First-principles data

Compound; Space group; Case; Functional; Remark; Magnetic moment [μB/atom]
hexagonal Pr; P63/mmc, No. 194; -; DFT (PBEsol); -; 2.05
orthorhombic Fe3Co2Ni (0 1 0); Cmmm, No. 65; 11.7 Å thick film; DFT (PBE); -; 2.08
monoclinic Cr3Se4; C2/m; (110) surface, 10.5 Å film; RPBE; -; 1.43
monoclinic MnP2GeSe6; C2, No. 5; nanosheet, 2-layer slab; DFT (PBE); -; 0.50
orthorhombic MnP (1 0 0); Pnma, No. 62; 10.3 Å thick film; RPBE; -; 0.85
rhombohedral Rb4MoSe3S; R3m, No. 160; -; DFT (PBE); -; 0.22
Ni (3 1 1); -; 11.4 Å thick film; DFT (LDA); -; 0.61
monoclinic CrPt3Se8; P2/m, No. 10; nanosheet, number of layers: 1; DFT (LDA); -; 0.21
cubic FeAl (1 1 0); Pm-3m, No. 221; 6.0 Å thick film; DFT (LDA); -; 0.69
monoclinic NiFe (1 0 0); C2, No. 5; 6.0 Å thick film; DFT (PBEsol); -; 1.72
MgCoO2; Pmn21; (100) surface, 6.6 Å film; DFT (r2SCAN); not the ground state; 0.75
MnFeSeTe; Pmm2; sheet, 3 layers; PBE+D3(BJ); -; 0.93
orthorhombic PtNi2 (0 0 1); Immm, No. 71; 15.5 Å thick film; DFT (r2SCAN); -; 0.70
rhombohedral CoCu3; R-3m, No. 166; -; DFT (PBEsol); -; 0.38
hexagonal FeCo3; P-6m2, No. 187; -; DFT (PBEsol); -; 1.70
Mg2Fe2Cl2I5Br; -; nanosheet; DFT (PBE); -; 0.67
hexagonal CoAgCu2 (11-20); P-6m2, No. 187; 3.9 Å thick film; DFT (r2SCAN); -; 0.46
bcc Fe; Im-3m; (001) surface, 4.2 Å film; PW91; -; 2.78
orthorhombic PtNi5; Pmmm, No. 47; -; DFT (PBE); -; 0.60
CuO; -; film, in (101) orientation,, roughly 8 Å in thickness, outermost O sites occupied by S; AM05; -; 0.04
orthorhombic MnNiP (0 1 0); Pnma, No. 62; 5.2 Å thick film; DFT (PBE); -; 1.10
Ti2GaSi; -; film, in (010) orientation,, around 10 Å in thickness, indices relative to the ordered structure's axes, outermost Ga exchanged for Al; DFT (LDA); -; 0.12
triclinic MnSb2F12; P-1, No. 2; nanosheet, number of layers: 1; DFT (LDA); -; 0.33
trigonal VAlBi; P3112, No. 151; -; vdW-DF-cx; -; 0.21